Simulation summary

| Compound | Space group | Case | Method | Remark | Result |
|---|---|---|---|---|---|
| sperrylite (PtAs2) | - | - | PBEsol | without LO-TO splitting | maximum zone-center phonon frequency (no LO-TO splitting) 280 cm^-1 |
| trigonal ordered Ga0.5Al0.5P | P3m1, no. 156 | P3m1 ordering, 50% unlike pairs | GFN1-xTB (tight binding) | - | volume per atom 21.9 Å³/atom |
| tetragonal ordered In0.5Ga0.5Se0.5Te0.5 | P42/mcm, no. 132 | - | PBE | - | ΔH_f -0.39 eV per atom |
| θ-Al2O3 | C2/m | +3% uniaxial strain along [010] | PBEsol | - | m_h* (harmonic average over directions) 5.233 m_e |